First-principles data

We ran DFT (r2SCAN) on beta-V3S and found that its spectral reflectance R(λ) at 450 nm is 57 %, its spectral reflectance R(λ) at 550 nm is 60 %, its spectral reflectance R(λ) at 633 nm is 59 % and its spectral reflectance R(λ) at 650 nm is 59 %. We ran DFT (r2SCAN) on RuPdPt2 [P4/mmm, no. 123] and found that its intraband plasma frequency is 6.54 eV, its root-mean-square Fermi velocity is 4.39 ×10⁵ m/s, its resistivity–mean free path product (ρλ) is 5.79 ×10⁻¹⁶ Ω m², its ħω_p,min is 5.61 eV, its ħω_p (max) is 6.96 eV and its resistivity–mean free path product along the best axis is 5.01 ×10⁻¹⁶ Ω m². When InZrS2 [R-3m] is calculated with r2SCAN+rVV10, the formation energy from the elements is -1.3 eV atom⁻¹. We ran DFT (r2SCAN) on V2Mo8Al [C2/m, no. 12] and found that its resistivity × MFP, worst axis is 17.0 ×10⁻¹⁶ Ω m². When AgAl5Te8 [P-42m] is calculated with r2SCAN+rVV10, the silver 4d occupation number per atom is 9.9, the Ag 4d-band center vs. VBM (occupied states) is -3.82 eV, the aluminum 3p occupation number per atom is 1.8, the tellurium 5s occupation number per atom is 1.7, the Te 5s-band center vs. VBM (occupied states) is -11.51 eV and the tellurium 5p occupation number per atom is 4.4. When LaY2ScO [P4/mmm, no. 123] is calculated with DFT (r2SCAN), the ħω_p (intraband, unscreened) is 2.50 eV, the position of the lowest plasmon resonance is 8.18 eV, the plasmonic quality factor −ε1/ε2 at 633 nm is 0.33, the absorptance averaged over the solar spectrum in the opaque limit is 41 %, the daylight transmittance of a 10 nm film is 30 % and the average interband ε₂ between 800 and 2500 nm is 34. We ran DFT (r2SCAN) on Co4RhAl5 [P4/mmm, no. 123] and found that its cobalt 3d occupation number per atom is 8.1, its occupied Co 3d band centre relative to EF is -1.89 eV, its rhodium 4d occupation number per atom is 8.5, its occupied Rh 4d band centre relative to EF is -3.38 eV, its aluminum 3p occupation number per atom is 2.3 and its occupied Al 3p band centre relative to EF is -4.37 eV. When copper(II) pyrovanadate (Cu2V2O7) [C2/c, no. 15] is calculated with DFT (r2SCAN), the me* is 3.20 m₀. We ran DFT (r2SCAN) on Fe5As4 [I4/m] and found that its Curie point is 779 K, its MFA critical temperature Tc is 1440 K, its θCW is 1360 K and its magnon band width is 711 meV. When Ta3Ru5 [Cmmm] is calculated with DFT (r2SCAN), the formation energy from the elements is -0.4 eV atom⁻¹. When BaSrPd2 [Pmc21] is calculated with DFT (r2SCAN), the magnitude of e²qQ/h at the Sr site is 38.0 MHz and the highest Sr NQR frequency is 6.21 MHz. When Na4Rh3TcS8 [R-3m, no. 166] is calculated with DFT (r2SCAN), the volume is 18 A^3/atom.